At the GGA-PBEsol level, the point defect H$_\text{i}^{0}$ in Zn$_3$STe$_2$ (space group P6$_3$mc, no. 186) (36 atoms/cell) (remark: doubtful: the moment doesn't fit the electron count, so bands are partly filled on this k-mesh) shows a net μ$_{spin}$ per cell of 0.875 μ_B and a largest local spin magnetic moment μ$_{spin}$ of 0.086 μ_B. According to r²SCAN+D3(BJ)-ATM, Sr$_5$CaZn$_4$ (space group P4/mmm, no. 123) has an atomic volume of 32.3 Å³ per atom.